DFT results

At the transition-state theory on HSE06-D3(BJ)//r2SCAN+rVV10 level, the reaction Ge2H6(g) → GeH3* + GeH3* (dissociative adsorption) at two bonded surface atoms (bare Ge and bare Ge) on otherwise H-saturated Si(110) (1.25 nm² cell) (remark: r2SCAN+rVV10 missed its lab check on barriers) shows a log10 of the rate constant of crossing the barrier in s⁻¹ (from the adsorbed state, 800 °C) of 9.1 and a log10 of the rate constant of crossing the barrier in s⁻¹ (from the adsorbed state, 1000 °C) of 9.6.

At the transition-state theory on r2SCAN+rVV10 level, the reaction Cl* + H* → HCl(g) (recombinative desorption) with one atom from each of two neighbouring top atoms that aren't dimerised (SiH-Cl and SiH-H) on otherwise H-terminated Si(001)-2×1 with +1.5% in-plane strain (2.44 nm² cell) (remark: this method missed its lab check on barriers; a lower path may exist) shows a log10 of the rate constant of crossing the barrier in s⁻¹ (400 °C) of -2.6, a log10 of the rate constant of crossing the barrier in s⁻¹ (600 °C) of 1.0, a log10 of the rate constant of crossing the barrier in s⁻¹ (800 °C) of 3.2 and a log10 of the rate constant of crossing the barrier in s⁻¹ (1000 °C) of 4.8.

According to transition-state theory on r2SCAN+rVV10, the reaction Si2H6(g) → SiH3* + SiH3* (dissociative adsorption) at the two atoms of one dimer (bare Si and bare Si) on H-terminated Si(001)-(2×1) apart from the reaction site, with one subsurface As atom directly below the reaction site (2.36 nm² cell) (remark: this method missed its lab check on barriers; a lower path may exist) has a log10 of the rate constant of crossing the barrier in s⁻¹ (from the adsorbed state, 800 °C) of 6.8 and a log10 of the rate constant of crossing the barrier in s⁻¹ (from the adsorbed state, 1000 °C) of 7.7.

At the transition-state theory on RPBE//r2SCAN+rVV10 level, the reaction O-H* + (O)2HfCl2* → (O)3HfCl* + HCl (later ligand exchange; following O-H* + HfCl4 → O-HfCl3* + HCl and then O-H* + O-HfCl3* → (O)2HfCl2* + HCl; the grafted Hf is bonded to two O and one OH of the surface) on amorphous SiO<sub>2</sub> surface bearing 4.1 OH groups per nm² (1.45 nm² cell) (remark: r2SCAN+rVV10 missed its lab check on barriers; one patch of a glass that a learned potential made; the products lie above the transition state) shows a log10 of the rate constant of crossing the barrier in s⁻¹ (100 °C) of 2.8, a log10 of the rate constant of crossing the barrier in s⁻¹ (200 °C) of 5.1, a log10 of the rate constant of crossing the barrier in s⁻¹ (300 °C) of 6.5 and a log10 of the rate constant of crossing the barrier in s⁻¹ (400 °C) of 7.6.